neutral complex [Ti(OH)3(H2O)3] in water, octahedral, spin multiplicity 2 by ωB97M-V/SMD//B3LYP-D4 with no outer waters -> partial charge on Ti from IAO population analysis 1.34 e, mean IAO partial charge on the H₂O ligands 0.13 e, average IAO charge per hydroxide ligand -0.58 e, most positive H atomic charge (IAO) 0.434 e, electron spin population at the titanium centre 0.99
TiO2 termination of the clean tetragonal SrTiO3(001) surface, etch step *TiF2 + HF(g) → *TiF2-F + H (on 1 O) (HF splitting its H-F bond; once the site has reacted with 2 HF), 1.21 nm^2 surface supercell by r2SCAN+rVV10 (remark: not checked against measurements; the reference surface relaxed to a lower form) -> adsorption energy of the unreacted molecule (negative = exothermic) -0.53 eV
amorphous indium gallium zinc oxide with an atomic ratio of In:Ga:Zn = 3:1:2, In atom (bonded to 6 O; to 5 O without the defect; 3.45 Å from the defect) at interstitial H (charge -1; as H on metal; nearest metals Zn at 1.7 Å, Zn at 1.7 Å, In at 3.0 Å, In at 3.2 Å and Ga at 3.3 Å) by LAK on r2SCAN geometries (remark: such values missed their lab check, which had only other elements; a learned potential made the glass; the structure isn't a minimum in HSE06; usually not the lowest form at this charge; includes a lasting rearrangement of the glass) -> ¹¹⁵In NMR quadrupolar coupling parameter C_Q 82 MHz
rutile TiO2 with 1 Ti replaced by Be and 1 oxygen vacancy in a supercell of 12 formula units, lowest-energy config. found, stress σ = 0, s.g. P1 by HSE06 on r2SCAN+rVV10 geometries (remark: not checked against measurements) -> calculated band gap 3.61 eV